First-principles data

| crystal | case | functional | remark | result |
|---|---|---|---|---|
| Cu substituting for Si at the (112)[1-10] symmetric tilt grain boundary in C11b WSi2 | substituting for Si 2.8 Å from the boundary plane, one solute atom per 0.82 nm² | DFT-r2SCAN | not checked against measurements | segregation energy from a substitutional site in bulk WSi2 (negative if bound) -0.09 eV |
| Si substituting for W at the coincidence interface of tetragonal WSi2(110) with Ti-terminated TiN(111) | one antisite atom per 0.71 nm², matched at 4:9 surface cells, rotated by 0.2°, TiN strained by 1.2% and 0.4% | RPBE | not checked against measurements; an idealized interface, with no sites tried inside the TiN | segregation energy from a substitutional site in bulk WSi2 (negative if bound) (most stable site) -3.63 eV |
| B substituting for Si at the coincidence interface of tetragonal WSi2(110) with Si-terminated 3C-SiC(111) | one solute atom per 0.71 nm², matched at 4:9 surface cells, rotated by 0.2°, SiC strained by -1.7% and -2.5% | DFT-PBEsol | not checked against measurements; an idealized interface, with no sites tried inside the SiC | segregation energy from a substitutional site in bulk WSi2 (negative if bound) (most stable site) 0.24 eV |
| Cl on the W site at the coincidence interface between tetragonal WSi₂(110) and Ta-terminated TaN(0001) in the WC structure | one solute atom per 0.71 nm², matched at 4:9 surface cells, rotated by 0.2°, TaN strained by 3.1% and 2.3% | DFT-PBEsol | not checked against measurements; an idealized interface, with no sites tried inside the TaN | segregation energy from a substitutional site in bulk WSi2 (negative if bound) (most stable site) -3.04 eV |